Within MGGAC, rhombohedral Ga7P6As (R3m) is found to have a calculated band-gap energy of 2.02 eV.

Within HSE06, Be2Hg2ZnS5 (I-4m2) (-2.4% uniaxial strain along [110]) is found to have a calculated band-gap energy of 2.02 eV.

tetragonal AgRuY2C (P4/mmm) was studied in LDA, where its calculated band-gap energy equals 0.00 eV.

Within OFR2, tetragonal GaRu2Sc3 (P4/mmm) is found to have a calculated band-gap energy of 0.00 eV.

rhombohedral Y2S2Se (R-3m) was studied in HISS+SOC, where its calculated band-gap energy equals 3.55 eV.

Within HSE06, orthorhombic HfSn2SiO8 (Cmmm) is found to have a calculated band-gap energy of 4.10 eV.

Within LAK, trigonal BiMgRbBr6 (P312) (on the lattice of CsMgBiBr6) is found to have a calculated band-gap energy of 3.89 eV.

orthorhombic CoTeI (Pmmn) (at 1 GPa) was studied in PBEsol+DMFT, where its calculated band-gap energy equals 0.00 eV.

Within HSE06, tetragonal Ca2SeH2 (I4/mmm) is found to have a calculated band-gap energy of 2.92 eV.

monoclinic BiBa2SbO2Te3 (Cm) was studied in HSE06, where its calculated band-gap energy equals 1.40 eV.

Within r²SCAN, Y4HfRu (P4/mmm) is found to have a calculated band-gap energy of 0.00 eV.

Within r2SCAN+D3(BJ), monoclinic AuBaSi2P3 (P2_1/m) is found to have a calculated band-gap energy of 1.13 eV.

Within HISS+SOC, tetragonal SnAgCuBeTe4 (I-4) is found to have a calculated band-gap energy of 0.93 eV.

trigonal Sn2MgTe3 (P-3m1) was studied in BLYP, where its calculated band-gap energy equals 0.18 eV.

Within PBEsol, tetragonal SnCdK2S4 (I-4) is found to have a calculated band-gap energy of 1.83 eV. As measured, SnCdK2S4 (monoclinic) has a band gap of 2.2 eV.

orthorhombic InBSb2 (Pmm2) was studied in HSE06, where its calculated band-gap energy equals 0.00 eV.

Within HSE12s, tetragonal Al4Rh2MoNb (P-4m2) is found to have a calculated band-gap energy of 0.00 eV.

orthorhombic CoMnLa2Si6 (Amm2) was studied in LDA, where its calculated band-gap energy equals 0.00 eV.

Within SCAN+rVV10, orthorhombic scandium oxide (Pbcn) is found to have a calculated band-gap energy of 4.15 eV. In the lab, Sc2O3 (bixbyite, Ia-3) shows a band gap of 6.3 eV.

Within PBEsol, rhombohedral SrBaTe2 (R-3m) (+1.5% uniaxial strain along [11-20]) is found to have a calculated band-gap energy of 1.44 eV.

monoclinic GeSi3 (P2/m) (-1.5% biaxial strain in the (010) plane) was studied in HISS, where its calculated band-gap energy equals 0.85 eV.

monoclinic Cu2MgSiS2Se2 (C2) was studied in r²SCAN, where its calculated band-gap energy equals 1.68 eV.

Within HSE06, monoclinic Zn2Ru3Si (P2/m) is found to have a calculated band-gap energy of 0.00 eV.

Within HSE06, tetragonal PbGe3Te8 (P422) is found to have a calculated band-gap energy of 0.00 eV.